DFT results

monoclinic Sr5RhAu2 (space group C2/c, no. 15); r2SCAN; Sr 4d PDOS at EF (states/eV/Sr atom) 0.53; Rh 4d PDOS at EF (states/eV/Rh atom) 0.18; Au 5d PDOS at EF (states/eV/Au atom) 0.029
orthorhombic KCr3F9 (space group Amm2, no. 38); r²SCAN+U; electric field gradient Vzz at K 0.50 ×10²¹ V/m²; asymmetry parameter of the electric field gradient at K 0.31; abs(CQ) for K 0.724 MHz; highest nuclear quadrupole resonance frequency of potassium 0.367 MHz
orthorhombic Cu2P8Se3Br2 (space group Pbcm, no. 57); r²SCAN+SOC; VB spin splitting 0.00 meV; linear spin-splitting coefficient for holes 0.00 eV Å; conduction-band spin splitting 0.00 meV; SOC-induced spin-splitting parameter α (conduction band) 0.00 eV Å
tetragonal Sr2RhPd3Sb4 (space group P-4m2, no. 115); r2SCAN; mean Bader charge on strontium atoms 1.44 e; mean Bader charge on rhodium atoms -0.66 e; mean Bader charge on palladium atoms -0.69 e; mean Bader charge on antimony atoms -0.04 e
trigonal Co7Ni2 (space group P-31m, no. 162); r2SCAN; unscreened Drude plasma energy 6.84 eV; ħω of the lowest plasmon 12.16 eV; negative of the ratio of the real to the imaginary part of the permittivity at 633 nm 0.61; solar energy absorption of an opaque layer 28 %; visible light transmittance of a 10 nm film 23 %; width of the photon-energy range with hyperbolic dispersion 0.00 eV
orthorhombic CaYAgTeSe2 (space group Cmcm, no. 63); r²SCAN+rVV10; cell volume per atom 26.4 Å³ per atom
rhombohedral Na2Hf(BO3)2 (space group R-3, no. 148); r2SCAN; E_hull 0.0 meV atom⁻¹; E_coh 6.28 eV per atom; density ρ 4.65 g/cm³; formation energy with SOC -2.827 eV per atom
HfTaSi2As2 (space group P4mm); r2SCAN; interband ε2 averaged over 800–2500 nm 19